Computed values

silanol-terminated SiO₂(101) in the α-cristobalite structure, α_OH = 4.9 OH/nm² (single silanols only), reaction O-Si(nPr)Cl2* + H → O-SiCl2* + C3H8 (ligand's removal by a hydrogen atom; following O-H* + Si(nPr)Cl3 → O-Si(nPr)Cl2* + HCl; the grafted Si is bonded to one O of the surface), surface supercell of 1.63 nm² by r2SCAN+rVV10 -> Bader charge of the reacting Si atom at the transition state 2.66 e, Bader charge of the reacting C atom at the transition state -0.48 e, Bader charge of the reacting H atom at the transition state -0.01 e